ZrCoNi5Si6 (Cmm2)
functional: DFT (PBEsol)
density: 6.529 g/cm³
mean distance to the nearest neighbour: 2.362 Å
lattice constant a: 4.886 Å
lattice constant b: 8.469 Å
lattice constant c: 7.524 Å
mean distance from Co to its 10 nearest neighbours: 2.421 Å

rhombohedral CoRuSi3V (R3m), Pt dopant on a Ru site, 1 out of 4
functional: r²SCAN+SOC
density of states within about 0.4 eV of the Fermi level: 0.567 states/eV per atom

La2Ni2O5 (C2/c)
functional: B3LYP
calculated widest gap near the Fermi level: 2.990 eV
calculated gap between filled and empty levels: 2.990 eV
largest spin moment on one atom: 1.678 μB

D03 Fe3Ge, In dopant on a Fe site (next to 4 Fe and 4 Ge), 16.7% In doping
functional: DFT (PBEsol)
mean distance from the doped site to its 8 nearest neighbours: 2.663 Å
change in volume per atom: 15.56 %

rhombohedral CoF6Rh (R-3), (11-20) slab, thickness t = 12.4 Å
functional: DFT (r2SCAN)
largest spin moment on one atom: 3.030 μB

cubic AgAuCa2 (Fm-3m), neutral Au vacancy, 32-site supercell, all Δμ = 0 relative to the elemental phases
functional: MS0
remark: doubtful: it includes the strain energy of another functional's geometry
defect formation energy: 1.74 eV

tetragonal Mg2Rh3W (P4/mmm), neutral Mg vacancy, 24-site supercell, all Δμ = 0 relative to the elemental phases
functional: r²SCAN+rVV10
remark: doubtful: it includes the strain energy of another functional's geometry
defect formation energy: 2.89 eV

orthorhombic Br4Fr5I (Immm), (100) slab, thickness t = 5.2 Å
functional: r²SCAN+D3(BJ)
ionization energy: 5.33 eV

orthorhombic As3Cd2Fr4SbZn2 (Imm2)
functional: DFT (r2SCAN)
volume: 36.0 Å³/atom

L12 Ir3Ta, (311) slab, thickness t = 5.9 Å
functional: MS-PBEl
work function: 4.60 eV

YPtAu2 (I-4m2), neutral Au vacancy (site 2 of 2), 36-atom cell
functional: HSEsol
density of states within about 0.4 eV of the Fermi level: 0.282 states/eV per atom

hexagonal NiPV (P-62m), neutral vanadium vacancy, 27-site supercell, all Δμ = 0 relative to the elemental phases
functional: DFT (LDA)
remark: doubtful: it includes the strain energy of another functional's geometry
defect formation energy: 1.46 eV

orthorhombic Pd11V (Cmmm), (010) slab, thickness t = 11.6 Å
functional: MEAM (force field)
surface energy: 1.76 J/m2

orthorhombic In3MgSc4 (Pmma), Zr dopant on a Sc site (site 2 of 2), 1 out of 16
functional: rMS-RPBEl
density of states within about 0.4 eV of the Fermi level: 0.781 states/eV per atom

tetragonal O4PbZr (I41md)
functional: r²SCAN+rVV10
hole mass (harmonic mean over directions): 1.835 m_e

Ba4Au3 (R-3m), (0001) surface, 9.1 Å film
functional: hybrid DFT (HSE06)
density of states within about 0.2 eV of the Fermi level: 1.005 states/eV per atom

hexagonal AuIn2La6 (P-62m)
functional: N12
volume: 31.5 Å³/atom

monoclinic Cd3Cl3P (Pm), S dopant on a P site, 1 out of 4
functional: MACE-MPA-0+D3(BJ) (machine-learned potential)
substitution energy: -0.83 eV

orthorhombic Al5Co6Nb (Cmmm), (010) slab, thickness t = 12.2 Å
functional: vdW-DF2
work function: 4.73 eV

TaMnGe (P-62m), (10-10) surface, 16.7 Å film
functional: hybrid DFT (HSE06)
remark: doubtful
work function: 4.20 eV

Pt3Cu4 (R3m)
functional: DFT (r2SCAN)
lattice constant a: 2.695 Å
lattice constant c: 44.65 Å
density: 14.88 g/cm³
mean distance to the nearest neighbour: 2.576 Å
shortest distance between two atoms: 2.500 Å

orthorhombic Ag5IrNi6 (Immm)
functional: PET-OMat-S (machine-learned potential)
shear modulus (Hill average): 50.20 GPa
Young's modulus (Hill average): 134.6 GPa
highest zone-centre vibration of the computed cell: 227.9 cm⁻¹
Poisson's ratio (Hill average): 0.341
longitudinal speed of sound in a polycrystal: 4.389 km/s
transverse speed of sound in a polycrystal: 2.158 km/s

Yb3Cu4Si4 (C2/m), As substituting for Si (6-fold site), 1 in 12
functional: hybrid DFT (HSE06)
remark: doubtful: it includes the strain energy of another functional's geometry
substitution energy: -1.23 eV

HfFePtAl (F-43m)
functional: vdW-DF2
density of states within about 0.4 eV of the Fermi level: 0.459 states/eV per atom
spin polarisation near the Fermi level: 58.81 %
largest spin moment on one atom: 1.069 μB